{"formula": "FeCu5Al2", "sg": "P4/mmm", "xc": "r2SCAN", "σ_abs/V for a small spherical nanoparticle in water at λ = 400–700 nm [μm²/μm³]": 22, "σ_abs/V for a small spherical nanoparticle in water at λ = 700–1350 nm [μm²/μm³]": 3.6}
{"formula": "Ni3PtSe8", "sg": "R-3m", "xc": "r2SCAN+rVV10", "σ_abs/V for a small spherical nanoparticle in water at λ = 400–700 nm [μm²/μm³]": 17, "σ_abs/V for a small spherical nanoparticle in water at λ = 700–1350 nm [μm²/μm³]": 5.1}